Calculations on CaIrO3-type Ga2O3 (space group #63) with r2SCAN (remark: doubtful: it includes the strain energy of another functional's geometry) yield an energy difference ΔE with respect to the C2/m phase of 281.2 meV/atom.

Calculations on MgZnO2 (space group #166) with MACE-MPA-0 (machine-learned potential) yield an energy difference ΔE with respect to the C2/m phase of 5.04 meV/atom.

Calculations on Al2O3 (space group R-3) with PBE+D3(BJ) (remark: doubtful: it includes the strain energy of another functional's geometry) yield an energy difference ΔE with respect to the C2/m phase of 43.61 meV/atom.